Computed values

Task: estimate the HSE06 on r²SCAN+rVV10 geometries result for cubic zinc-blende Al<sub>0.75</sub>Sc<sub>0.25</sub>N with 16.7% of the cations substituted by La (stress-free, Al<sub>28</sub>Sc<sub>12</sub>La<sub>8</sub>N<sub>48</sub> SQS supercell, one configuration) (remark: not checked against measurements).
Answer: energy above the wurtzite phase 88.7 meV per formula unit

Task: estimate the rev-vdW-DF2 result for F diffusion into the Si-terminated Mo<sub>3</sub>Si(110) surface (1.5 F atoms/nm², from the lowest-energy site within 2.15 Å below the surface to the lowest-energy site at a depth of 2.15–4.3 Å) (remark: not checked against measurements).
Answer: overall classical barrier height (ZPE excluded) 0.54 eV, zero-point energy correction to the barrier 0 eV and attempt frequency at 300 °C 3.6e+12 s⁻¹

Q: What does LAK on r²SCAN geometries give for the F-43m InAs host with germanium incorporated at 3.7% of the arsenic lattice positions (6.6×10²⁰ cm⁻³) (neutral dopant repeated periodically, cell clamped at the dopant-free r2SCAN+rVV10 lattice, SO coupling ignored) (remark: not checked against measurements)?
A: The VBM position above E<sub>F</sub> is 0.191 eV and the depth of the Fermi level below the CBM is 0.703 eV.

Q: What does transition-state theory on HSE06-D3(BJ)//r²SCAN+rVV10 give for the reaction O-MoOCl3* + H2O → O-MoOCl2(OH)* + HCl (co-reactant's ligand exchange; following O-H* + MoOCl4 → O-MoOCl3* + HCl; the grafted Mo is bonded to one O of the surface) on hydroxylated α-cristobalite SiO<sub>2</sub>(101) with 4.9 single silanols per nm² (1.63 nm² simulation cell) (remark: r2SCAN+rVV10 missed its lab check on barriers; the products lie above the transition state)?
A: The base-10 logarithm of the per-site rate (s⁻¹, per free site) of barrier crossing from the gas at 1 Torr and 100 °C is 4.8, the base-10 logarithm of the per-site rate (s⁻¹, per free site) of barrier crossing from the gas at 1 Torr and 200 °C is 4.0, the base-10 logarithm of the per-site rate (s⁻¹, per free site) of barrier crossing from the gas at 1 Torr and 300 °C is 3.5, the base-10 logarithm of the per-site rate (s⁻¹, per free site) of barrier crossing from the gas at 1 Torr and 400 °C is 3.2, the common logarithm of the rate constant in s⁻¹ for the adsorbed reactant to cross the barrier at 100 °C is 5.5 and the common logarithm of the rate constant in s⁻¹ for the adsorbed reactant to cross the barrier at 200 °C is 6.8.

Task: estimate the LAK + Landauer transport result for the Σ9 (111)/(-1-15)[1-10] asymmetric tilt grain boundary in fluorite NiSi2 (remark: the same calculation in r2SCAN missed its lab check on pure metals' clean boundaries; a lower structure may exist).
Answer: RA 6.04 fΩ m², average electron reflection coefficient, incident from the (111) grain 77.1 %, average electron reflection coefficient, incident from the (-1-15) grain 75.1 % and specific Landauer conductance (per unit area) 0.1260 ×10¹⁵ S/m²

Task: estimate the rev-vdW-DF2 result for NH<sub>2</sub>NH(ads) → NH<sub>2</sub>N(ads) + H(ads) on the Rh(211) surface (remark: not checked against measurements).
Answer: energy of reaction with all species adsorbed separately 0.00 eV

Q: What does scalar-relativistic LDA give for the isolated neutral Co–Co diatomic system (lowest electronic state found, classical scattering, repulsive part of the potential, vs. center-of-mass energy) (remark: not checked against measurements)?
A: The momentum-transfer cross section at 100 eV is 2.99 Å², the momentum-transfer cross section at 300 eV is 1.90 Å², the momentum-transfer cross section at 1000 eV is 1.04 Å² and the momentum-transfer cross section at 3000 eV is 0.557 Å².

Q: What does HSE06 give for gadolinium–cerium co-doped tetragonal HfO<sub>2</sub> (P42/nmc), on 6.25% and 3.12% of cation sites respectively, with 1.56% of O sites vacant as compensation (stress-free, Hf<sub>29</sub>Gd<sub>2</sub>CeO<sub>63</sub> SQS supercell, one configuration) (remark: not checked against measurements; the tetragonal cell is distorted, and is tetragonal only on average)?
A: The shortest pseudocubic lattice parameter is 5.113 Å, the length of the middle pseudocubic axis is 5.114 Å and the maximum pseudocubic lattice parameter is 5.195 Å.

Q: What does r²SCAN+rVV10 give for La–Ti co-doped polar o-phase HfO<sub>2</sub> (Pca2_1) with La on 12.5% and Ti on 6.25% of cation sites, compensated by vacancies on 3.12% of O sites (zero pressure, single Hf<sub>26</sub>La<sub>4</sub>Ti<sub>2</sub>O<sub>62</sub> SQS realization, uniform (no nucleation or domain walls) switching via Pbcm with through-plane O displacement past the cations) (remark: the polar phase is strongly distorted; includes an atom's hop to another site)?
A: The volume per cation site at the transition state is 33.34 Å3 and the computed energy gap (at the transition state) is 2.87 eV.

Q: What does LAK on r²SCAN geometries give for an In atom (bonded to 5 O; 3.65 Å from the defect) at interstitial H (charge -1; as a hydroxyl; nearest metals Ga at 2.5 Å, Zn at 2.6 Å, Ga at 2.6 Å, In at 2.8 Å and Ga at 3.0 Å) in a-InGaZnO<sub>4</sub> (cooling rate 270 K/ps) (remark: such values missed their lab check, which had only other elements; a learned potential made the glass; metals trap two of the electrons, and in HSE06 such forms are almost never as stable as charge +1; includes a lasting rearrangement of the glass)?
A: The C_Q(¹¹⁵In) is 171 MHz.

Task: estimate the r²SCAN+rVV10 result for Zr on Zn's site in ZnTe [F-43m].
Answer: zirconium Bader net charge at a total defect charge of +2 1.77 e, zirconium Bader net charge at a total defect charge of +1 1.57 e, zirconium Bader net charge at a total defect charge of 0 1.37 e and zirconium Bader net charge at a total defect charge of -1 1.15 e

Q: What does a collision-limit estimate on ωB97M-V//PBE0-D3(BJ) give for the gas-phase reaction GeH3(SiH3) → GeH2(SiH3) + H (remark: not checked against measurements)?
A: The log10 of an upper bound on the high-pressure rate constant in s⁻¹ at 200 °C is -20.2, the log10 of an upper bound on the high-pressure rate constant in s⁻¹ at 300 °C is -13.7 and the log10 of an upper bound on the high-pressure rate constant in s⁻¹ at 400 °C is -9.0.

Q: What does RPBE give for a threefold-coordinated As atom (two Ga neighbors, one Al neighbor, one dangling bond) near the Al<sub>2</sub>O<sub>3</sub>/As-terminated GaAs(001) interface (1.0 Å into the GaAs from interface 2, the lower As-terminated (001) face of GaAs against Al2O3, total charge 0, reaction: As• + H2O → As-OH + H) (remark: one path at one site in one model; the released atom ends up bonded, not free; an end point may not be fully relaxed; more than one step, with one saddle converged; the products have a lower arrangement; not checked against measurements)?
A: The E<sub>a</sub>,rev is 0.00 eV.

Q: What does PBEsol (partly with r²SCAN force constants) + T-matrix and Boltzmann transport give for a substitutional P impurity at the Ga site (PGa) in α-gallia [R-3c] (neutral, defect concentration 1 × 10²⁰ cm⁻³) (remark: the same calculation in r2SCAN missed its lab check)?
A: The phonon thermal conductivity normal to the c-axis at room temperature is 13.4 W/m-K and the c-axis lattice thermal conductivity κ<sub>L</sub> at room temperature is 13.5 W/m-K.

Task: estimate the r²SCAN-D4/SMD//B3LYP-D4 result for the HF-aided breaking of the Si-Cl bond of SiH<sub>3</sub>-Cl by H2O under aqueous conditions (extra explicit waters: 3, etchant: 1 M, mechanism: associative) (remark: this method missed its lab check; the change with temperature is unreliable).
Answer: log₁₀(k<sub>TST</sub>/s⁻¹) per bond (80 °C, [etchant] = 1 M) 7.7

Q: What does rev-vdW-DF2 give for the reaction CH3CH(CH3)CH3* → CH3CH(CH2)CH3* + H* on Al/Rh-terminated RhAl(110) (remark: this method missed its lab check)?
A: The activation barrier relative to the adsorbed reactant is 0.92 eV and the transition-state energy relative to the gas-phase reactant is 0.43 eV.

Q: What does r²SCAN-D4//ωB97X-D3(BJ) give for the gas-phase dissociative ionization e⁻ + PH2(vinyl) → PH(vinyl) + H⁺ + 2 e⁻ (remark: not checked against measurements)?
A: The thermochemical reaction threshold ΔE(0 K) is 16.63 eV.

Q: What does r²SCAN+rVV10 give for a gain peak (mostly the O-H stretch of hydrogen-bonded OH bonded to two Hf) in the infrared difference spectrum (after less before, reacting groups only, field normal to the surface, 20 cm-1 line width) of the step O-H* + SiMe2(NMe2)2 → O-SiMe2(NMe2)* + HNMe2 on hydroxylated monoclinic HfO2(-111), with 2.3 terminal OH and 2.3 bridging OH per nm² (1.3 nm² cell) (remark: not checked against measurements; the product may have lower forms)?
A: The gain in integrated IR intensity per cell, taken as that of one line of matching height is 25 km/mol.

Q: What does ωB97M-V/SMD//B3LYP-D4 give for the Si–Cl cleavage reaction of SiCl<sub>3</sub>-Cl with OH⁻ in water (extra explicit waters: 3, etchant: 1 M, mechanism: associative) (remark: this method missed its lab check)?
A: The free energy of the pre-reaction complex with respect to the isolated reactants at 25 °C is 32.7 kJ/mol, the free energy of TS1 (Si–O formation with H transfer) relative to the isolated reactants at 25 °C is 51.1 kJ/mol, the ΔG<sub>IM</sub> relative to the sum of the isolated reactants (adduct intermediate, T = 25 °C) is -94.6 kJ/mol, the Gibbs free energy of TS2 (Si–Cl bond cleavage) relative to the separated reactants at 25 °C is -90.5 kJ/mol and the relative Gibbs energy of the post-reaction complex (25 °C, separated reactants as zero) is -125.5 kJ/mol.

Q: What does PBE0-D3(BJ)//ωB97X-D3(BJ) give for the gas-phase dissociative ionization e⁻ + SiF2Br → SiFBr + F⁺ + 2 e⁻ (remark: not checked against measurements)?
A: The thermochemical reaction threshold ΔE(0 K) is 22.03 eV.

Task: estimate the r²SCAN+rVV10 result for the reaction N-Hf(C5H5)(NMe2)2* + NH3 → N-Hf(C5H5)(NH2)(NMe2)* + HNMe2 (co-reactant's ligand exchange; following N-H* + HfCp(NMe2)3 → N-Hf(C5H5)(NMe2)2* + HNMe2; the grafted Hf is bonded to one NH of the surface) on β-Si3N4(0001) with 6.0 NH2 and 6.0 NH per nm² (1.50 nm² cell).
Answer: d_Hf-N (new bond, final state) 2.04 Å

Q: What does LDA give for HfO<sub>2</sub> (polar orthorhombic Pca2₁) doped with Ca on 3.12% of the cation sublattice and charge-balanced by vacancies on 1.56% of O sites ((001) film, +2% epitaxial strain, one Hf<sub>31</sub>CaO<sub>63</sub> SQS supercell) (remark: not checked against measurements)?
A: The a-axis lattice parameter is 5.289 Å, the b lattice parameter is 5.080 Å and the lattice constant c is 4.952 Å.

Q: What does r²SCAN-D4/SMD//B3LYP-D4 give for the aqueous cleavage of the Si-O bond of Si(OH)2-O in the ring Si(OH)2O(Si(OH)2O)3 (a cluster model of SiO2) by HF with H3O⁺ (3 extra explicit H2O, [preassociated etchant] = 1 M, associative mechanism) (remark: this method missed its lab check; in ωB97M-V/SMD it lies below a neighboring minimum, so is no barrier from that side)?
A: The G<sub>rel</sub> of the 2nd TS (H transfer, 25 °C, reference: reactants at infinite separation) is 20.3 kJ/mol and the Gibbs free energy of the fourth transition state (Si-O bond cleavage) relative to the separated reactants at 25 °C is 32.3 kJ/mol.

Q: What does r²SCAN+rVV10 give for monoclinic Hf<sub>0.5</sub>Zr<sub>0.5</sub>O<sub>2</sub> (P21/c) missing 1.56% of its O atoms, with the resulting vacancies uncompensated (stress-free, Hf<sub>16</sub>Zr<sub>16</sub>O<sub>63</sub> SQS supercell, one configuration)?
A: The mean Born effective charge on Hf atoms is 5.23 e, the mean Born effective charge on Zr atoms is 5.13 e and the mean Born effective charge on O atoms is -2.63 e.

Q: What does r2SCAN give for a Ga atom (bonded to 4 O; to 5 O without the defect; 2.19 Å from the defect) at an O vacancy holding two H (charge +2; as one H on metal and a hydroxyl; the missing O was bonded to 1 In, 2 Ga and 1 Zn; nearest metals Ga at 1.7 Å, Ga at 2.2 Å, In at 2.4 Å, Zn at 2.5 Å and Zn at 3.6 Å) in amorphous indium gallium zinc oxide with an atomic ratio of In:Ga:Zn = 1:2:1 (remark: not checked against measurements; a learned potential made the glass; without the cell's charged background, about 0.2 eV higher per unit of positive charge; with the core hole its sign may differ)?
A: The initial-state Ga 1s core-level shift (CLS) from the mean Ga binding energy in the defect-free film is 0.10 eV and the Ga 1s binding energy shift in the initial-state approximation, relative to the same atom without the defect is 0.19 eV.

Task: estimate the PBEsol result for cleavage through a sheet of Re on Co sites in the (0001) plane of cobalt (Co) [P6<sub>3</sub>/mmc] (Re at the cleaved surface after relaxation, Re areal density 4.78 nm⁻², i.e. 1 per 4 in-plane primitive cells, uncharged cell, interlayer spacing 1.98 Å at the cut).
Answer: work function Φ (of the face with Re) 5.35 eV

Q: What does HSE06 give for Cd on Si's site in zinc-blende SiGe [F-43m] (an ordered alloy, net spin 1 μB at charge -1 and 0 μB at charge -2) (remark: such values missed their lab check)?
A: The luminescence band width at 0 K for capture of an electron by the defect with charge -1 is 0.13 eV and the free-to-bound emission linewidth at 0 K (hole capture in charge state -2) is 0.07 eV.

Task: estimate the DD-PBE0 on HSE06 geometries result for Ru on Zn's site in wurtzite ZnO [P63mc] (charge +3, spin 1/2, about Cs symmetry, nucleus: Ru with 5 O at 1.77 to 2.08 Å, part of the defect and with the most spin).
Answer: net unpaired spin inside the atomic Voronoi polyhedron 0.712 electrons

Task: estimate the r²SCAN on HSE06 geometries result for a substitutional Ge impurity at the Ti site (GeTi) in anatase (titania) (charge +1, spin 1/2, about Cs symmetry, nucleus: Ge with 6 O at 1.83 to 1.97 Å, part of the defect, 1.97 Å from the atom with the most spin) (remark: the isotropic part lacks core polarization).
Answer: a<sub>iso</sub>(⁷³Ge) 6.87 MHz and ⁷³Ge anisotropic hf coupling A<sub>aniso</sub> (A∥ = A<sub>iso</sub> + 2A_aniso) 0.27 MHz

Task: estimate the r²SCAN+rVV10 with HSE06 band edges result for C on Se's site in α-GeSe [Pnma] (remark: a further charge may be stable).
Answer: highest stable defect charge state 0.00 e and lower end of the stable charge-state range -2 e

Task: estimate the HSE06 ΔSCF on r²SCAN+rVV10 geometries result for a surface Cl atom (bonded to Ge; level with the surface's top heavy atom; one of 8 alike) of chlorine-passivated Ge(100)-2×1 surface with a single Cl on every dimer atom.
Answer: Cl 2p3/2 binding energy (referenced to the vacuum level, calibrated to one measured line) 204.37 eV

Task: estimate the r²SCAN + Boltzmann transport with a constant mean free path result for CdHf [P4/nmm] (DFT-r2SCAN optimised crystal structure) (remark: not checked against measurements).
Answer: transverse ordinary magnetoresistance Δρ/ρ<sub>0</sub> (three-axis mean, B × mean free path = 100 T·nm) 0.97 %, transverse ordinary magnetoresistance Δρ/ρ<sub>0</sub> (three-axis mean, B × mean free path = 1000 T·nm) 40 %, orbital Δρ<sub>∥</sub>/ρ<sub>0</sub> averaged over three axes at Bℓ = 100 T·nm 0.56 % and orbital Δρ<sub>∥</sub>/ρ<sub>0</sub> averaged over three axes at Bℓ = 1000 T·nm 17 %